calcium zinc tungsten oxide CaZnW2O8 (I-4)
functional: OFR2
remark: doubtful: it includes the strain energy of another functional's geometry
alloy formation enthalpy from the I41/a parent compounds CaWO4 and ZnWO4: 27.80 meV atom⁻¹